Simulation summary

Q: What does DFT (r2SCAN) give for ordered CuGa0.5Al0.5S2 (#82)?
A: The high-frequency dielectric constant ε_∞ (r2SCAN) is 6.65.

Q: What does DFT (r2SCAN) give for perovskite yttrium scandate?
A: The high-frequency dielectric constant ε_∞ (r2SCAN) is 4.35.

Task: estimate the DFT (r2SCAN) result for thortveitite-type scandium disilicate.
Answer: high-frequency dielectric constant ε_∞ (r2SCAN) 3.33

Task: estimate the DFT (r2SCAN) result for Ga3CuAs2Te2 (#115).
Answer: high-frequency dielectric constant ε_∞ (r2SCAN) 12.58

Task: estimate the DFT (r2SCAN) result for Sc2Se3 (scandium(III) selenide) (#70).
Answer: high-frequency dielectric constant ε_∞ (r2SCAN) 8.38

Q: What does DFT (r2SCAN) give for MoMg3O6 (#148)?
A: The high-frequency dielectric constant ε_∞ (r2SCAN) is 4.29.

Q: What does DFT (r2SCAN) give for BaTi4O9 (barium tetratitanate) (#59)?
A: The high-frequency dielectric constant ε_∞ (r2SCAN) is 5.21.

Q: What does DFT (r2SCAN) give for ReSr2LiN4 (#11)?
A: The high-frequency dielectric constant ε_∞ (r2SCAN) is 4.91.

Task: estimate the DFT (r2SCAN) result for LaBN2 (#2).
Answer: high-frequency dielectric constant ε_∞ (r2SCAN) 6.29

Q: What does DFT (r2SCAN) give for In2Si2O7 (P21/c)?
A: The high-frequency dielectric constant ε_∞ (r2SCAN) is 3.25.

Task: estimate the DFT (r2SCAN) result for Mg2BaO3 (#164).
Answer: high-frequency dielectric constant ε_∞ (r2SCAN) 3.86

Q: What does DFT (r2SCAN) give for double perovskite Ca2NaIO6?
A: The high-frequency dielectric constant ε_∞ (r2SCAN) is 3.18.

Task: estimate the DFT (r2SCAN) result for AlCdNaF6 (#62).
Answer: high-frequency dielectric constant ε_∞ (r2SCAN) 2.06

Task: estimate the DFT (r2SCAN) result for CuBe2GaS4 (I-42m).
Answer: high-frequency dielectric constant ε_∞ (r2SCAN) 5.99

Task: estimate the DFT (r2SCAN) result for Sc2MgO4 (#62).
Answer: high-frequency dielectric constant ε_∞ (r2SCAN) 3.92

Task: estimate the DFT (r2SCAN) result for ZnC4H2O4·2H2O (#14).
Answer: high-frequency dielectric constant ε_∞ (r2SCAN) 2.84